DFT results

[HSE] InLuZn [P-62m]: heat of formation = -0.44 eV per atom